Formula, Symmetry, System, Theory, Remark, Result
c-silicon, -, "interstitial Co atom (Co_i), charge 0, spin 1/2, about D3d symmetry, nucleus: Si with 1 Co at 2.33 Å and 4 Si at 2.33 to 2.43 Å, 2.33 Å from the atom with the most spin, mean of 6 alike", HSE, not HSE06's ground state; the isotropic part lacks core polarization, A_iso(²⁹Si) 13.3 MHz; anisotropic ²⁹Si hyperfine constant b (A∥ = a + 2b) -0.52 MHz
amorphous indium gallium oxide with an atomic In:Ga ratio of 1:1, -, hydroxyl's O at interstitial H (charge -1; with two electrons trapped on metals), HSE06 on r²SCAN geometries, such values missed their lab check; a learned potential made the glass; some sites may ionize in a larger cell; some sites aren't minima in HSE06; most sites include a lasting rearrangement of the glass; most sites are probably less stable than at charge +1, "size of the quadrupole coupling C_Q of ¹⁷O, mean over the 7 sites where it's bonded to 3 In 4.92 MHz; mean abs(C_Q) of ¹⁷O bonded to 1 In and 1 Ga (7 sites) 6.29 MHz"
normal Ge–Ge bond carrying 2 additional F atoms close to the interface of Ge(001) with nitrided GeO2, -, "d_int = 1.1 Å (in Ge, from interface #2)", HSE, one site in one model; includes a wider rearrangement of the stack; not checked against measurements, "total binding energy with respect to 2 isolated F atoms (positive = stable), with the charge state held at +2 7.47 eV"
vapor-phase ligand metathesis of Sc(CH3)2Cl with Al(CH3)3 giving Sc(CH3)3 and Al(CH3)2Cl, -, -, collision-limit rate theory on ωB97M-V//ωB97X-D3(BJ), "not checked against measurements; no saddle was found, and the real rate may be far lower; the pair may be trapped as a complex", "base-10 logarithm of an upper bound on the probability of reaction per collision (100 °C, high-pressure limit) -8.3; base-10 logarithm of an upper bound on the probability of reaction per collision (200 °C, high-pressure limit) -6.4; base-10 logarithm of an upper bound on the probability of reaction per collision (300 °C, high-pressure limit) -5.1; base-10 logarithm of an upper bound on the probability of reaction per collision (400 °C, high-pressure limit) -4.2"
C-type yttria, -, "Y-site Bi (Bi_Y), Y site type: 6 × O at mean 2.28 Å, spin polarization 0 μB at q = 0 and 1 μB at q = -1", HSE, one charge is never the lowest (negative U); such energies were too low in their lab check, "vertical defect-to-conduction-band transition energy, initial charge -1 2.23 eV"
In2O3 (indium(III) oxide), Ia-3, "bixbyite-type, [110] tensile loading, all other stress components relaxed", r²SCAN, not checked against measurements; earlier instabilities weren't tested, critical engineering strain εc at peak tensile stress 15 %
hydroxylated (101) face of α-cristobalite SiO2 with 4.9 OH nm⁻² present as single silanols, -, "band of the Mo-H stretch of MoH bonded to two N and O (one mode per cell) at the reacting site after the step O-Mo(NMe2)3* → O-MoH(NMe2)2* + MeN=CH2 (earlier: Mo(NMe2)4 binds at O-H and loses NMe2 as HNMe2), 1.6 nm² surface cell", r²SCAN+rVV10, not checked against measurements; the product may have lower forms, IIR per cell (E ⊥ surface) 33 km/mol
diamond-cubic germanium, Fd-3m, "vacancy-S pair (v_Ge–S_Ge), most favourable atomic arrangement for each defect charge", r²SCAN, the spin is unsure, transition level ε(1−/0) measured from the VBM 0.16 eV; ∂(ε(0/-1) − E_VBM)/∂P -7 meV/GPa; ∂(E_CBM − ε(0/-1))/∂P 54 meV/GPa
gaseous RhOF, -, name: fluorooxorhodium, binary-encounter-Bethe (BEB) theory on G0W0 levels//ωB97X-D3(BJ), not checked against measurements, peak electron-impact total ionization cross section (TICS) 8.47 Å²; electron kinetic energy at the ionisation cross-section peak (E_peak) 95 eV
AlSb, F-43m, "in shear on (111) along [11-2], other stresses relaxed", r²SCAN, -, length of the most stretched Al–Sb bond at 17.5% shear strain 2.698 Å; length of the most stretched Al–Sb bond at 21% shear strain 2.706 Å; length of the most stretched Al–Sb bond at 24.5% shear strain 2.715 Å; length of the most stretched Al–Sb bond at 28% shear strain 2.724 Å; length of the most stretched Al–Sb bond at 31.5% shear strain 2.731 Å; length of the most stretched Al–Sb bond at 35% shear strain 2.739 Å
the reaction Si3H8* → SiH3SiHSiH3* + H* on Si-terminated MnP-type RhSi(011) (axes b < a < c) precovered with 10.1 F per nm², -, 1.58 nm² cell, RPBE//rev-vdW-DF2, "the surface itself rearranges; the layer rearranges into a lower form than its reference; the layer has a lower arrangement that the search missed; counts from the reactant's rearranged layer; the top may be too high, as its layer is in a higher form than the reactant's; may include a further rebuilding of the surface; DFT didn't follow the whole path; the reactant is unbound in this method, so this means little", energy barrier for the surface reaction from the adsorbed initial state 0.37 eV
ScAl, Pm-3m, "free-standing 4.06 nm thick (110) film, 17 atomic layers, 300 K, current along [001]", RPBE on rescaled r²SCAN geometries, not checked against measurements, ballistic conductance per unit width for a Fermi level shift of -0.2 eV 20.0 G₀/nm; ballistic conductance per unit width for a Fermi level shift of -0.1 eV 19.3 G₀/nm; ballistic conductance per unit width for a Fermi level shift of +0.1 eV 19.5 G₀/nm; ballistic conductance per unit width for a Fermi level shift of +0.2 eV 21.5 G₀/nm
polar orthorhombic (Pca21) HfO2 with Y on 6.25% of the cation sites and Mo on 3.12% of the cation sites, -, "stress-free, one quasi-random Hf29Y2MoO64 cell, single domain, axis 1 the long one and 3 along the polarization as counted from fluorite", HSE, not checked against measurements, e33 piezoelectric coefficient -1.54 C/m2; e31 piezoelectric coefficient -2.56 C/m2; e32 piezoelectric coefficient -1.76 C/m2; e15 piezoelectric coefficient -0.39 C/m2; e24 piezoelectric coefficient 0.54 C/m2
amorphous phase of InGaZnO4 (270 K/ps quench), -, "Ga atom (bonded to 4 O; 2.97 Å from the defect) at interstitial H (charge +1; as a hydroxyl; nearest metals Zn at 2.3 Å, Zn at 2.5 Å, Ga at 2.7 Å, Ga at 3.0 Å and In at 3.0 Å)", HSE06 on r²SCAN geometries, such values missed their lab check; a learned potential made the glass, quadrupole interaction constant C_Q of the ⁷¹Ga nucleus 14.6 MHz
a single Ta adatom on Cu(100) under 3% of biaxial compression, -, -, r²SCAN+rVV10, not checked against measurements; functionals disagree on its spin, "ΔE_hop, easy direction 0.675 eV; surface exchange barrier 0.696 eV"
fluorinated monoclinic HfO2(-111) surface (18.3 F/nm²), -, "C atom (bonded to 3 H and C; C-C 1.54 Å; one of 2 alike) of intact adsorbed AlEt3, adsorbed at a surface density of 0.76 × 10¹⁴ per cm²", HSE06 ΔSCF on r²SCAN+rVV10 geometries, "not checked against measurements; the surface is metastable, as it has a lower form; partly dissociated, with a bond stretched by over 18%; a bond of the surface opens", EB(C 1s) − EB(C 1s of C bonded to 3 H and C in gaseous AlEt3) 0.00 eV
α-Al2O3, R-3c, "Y on Al's site next to Zr on Al's site, charge -1, spin 1, about C1 symmetry, nucleus: Al with 6 O at 1.73 to 2.05 Å, 3.64 Å from the atom with the most spin", r²SCAN on HSE06 geometries, the isotropic part lacks core polarization, ²⁷Al isotropic hyperfine coupling constant 10.4 MHz; ²⁷Al dipolar hyperfine coupling b (A∥ = a_iso + 2b) 0.70 MHz
oxygen vacancy near the a-Al2O3/β-Ga2O3(-201) interface, -, 1.0 angstroms inside the Al2O3 (amorphous) from interface 2, HISS, one site in one model; one charge is only metastable; a lower structure may be missing; the same calculation in HSE06 missed its lab check, (+2/+1) CTL referenced to the VBM of β-Ga2O3 6.01 eV; (+2/0) CTL referenced to the VBM of β-Ga2O3 5.39 eV
amorphous oxide with a metal composition of In:Ga:Zn = 3:1:1, -, "O atom (bonded to 2 In and 2 Zn at 1.94 to 2.12 Å), defect-free, melt-quenched sample 8", LAK on r²SCAN geometries, such values missed their lab check; a learned potential made the glass, ¹⁷O quadrupole coupling constant (C_Q) -1.78 MHz
amorphous Al2O3/amorphous InGa3Zn2O8 heterostructure, -, "O atom (bonded to 1 O at 1.47 Å, 1 Al at 1.86 Å and 1 Ga at 1.97 Å; bonded to the added O; 0.8 Å into the amorphous InGa3Zn2O8 from the interface) at interstitial O (charge 0; 0.9 Å into the amorphous InGa3Zn2O8 from the interface) in a stack", HSE06 ΔSCF, atoms' shifts narrowly missed their lab check; one small model of the interface, O 1s CLS vs. the same atom with the defect absent 2.50 eV
amorphous oxide with a metal composition of In:Ga:Zn = 2:3:1, -, "O atom (bonded to 1 In, 1 Ga and 1 Zn; 3.01 Å from the defect) at an O vacancy (charge 0; the missing O was bonded to 3 In; nearest metals In at 1.4 Å, In at 2.1 Å, In at 2.2 Å, Ga at 3.1 Å and Zn at 3.3 Å)", HSE06 on r²SCAN geometries, such values missed their lab check; a learned potential made the glass, ¹⁷O quadrupole coupling constant (C_Q) 2.76 MHz
amorphous oxide with a metal composition of In:Ga:Zn = 1:3:2, -, "O atom (bonded to 2 Ga and 1 Zn; 3.87 Å from the defect) at an O vacancy with one H 2.6 Å away (charge -1; as H on metal; the missing O was bonded to 1 Ga and 3 Zn; the metals nearest to the vacant site are Ga at 1.5 Å, Zn at 1.7 Å, Zn at 1.8 Å, Zn at 3.0 Å and Ga at 3.3 Å)", r²SCAN, "such values missed their lab check; a learned potential made the glass; metals trap two of the electrons, and in HSE06 such forms are almost never as stable as charge +1", ¹⁷O quadrupole coupling constant (C_Q) 3.78 MHz; electric-field-gradient (EFG) asymmetry η 0.15
WC (tungsten carbide), P-6m2, "Sb diffusion by exchange with a vacancy, substituting for C, as a complex with a vacant C site", optB86b-vdW on r²SCAN geometries, the same calculation in r2SCAN missed its lab check, extrinsic diffusion activation energy (fixed vacancy concentration) 3.70 eV
wurtzite gallium(III) nitride, -, "Fe-B pair (Fe_Ga–B_Ga), charge +1, spin 3, about C1 symmetry, nucleus: Ga with 4 N at 1.95 to 1.96 Å, 3.23 Å from the atom with the most spin", PBEsol on HSE06 geometries, a state with opposed spins is lower; not HSE06's ground state; the isotropic part lacks core polarization, isotropic hyperfine parameter a(⁶⁹Ga) 8.56 MHz; axial hyperfine coupling constant b of ⁶⁹Ga (with A∥ = a + 2b) 1.07 MHz